Simulation summary

- vacuum-separated Hf0.5Zr0.5O2 (111) slab containing 2 cation planes and constructed from the non-centrosymmetric orthorhombic structure (space group Pca2_1), polar axis along c, alternating Hf and Zr planes, 1 OH⁻ adsorbed on the positive surface and 1 H⁺ on the negative surface per 45 Å² cell: r2SCAN+rVV10 (remark: not checked against measurements) expansion (+) or contraction (−) of the 1–2 cation layer spacing relative to bulk (numbering starts at the face the polarization points toward) 0.3 %